First-principles data

[revPBE] monoclinic Mn2IrPt in #12 (remark: not the ground state): net spin moment = 0.8 μ_B/atom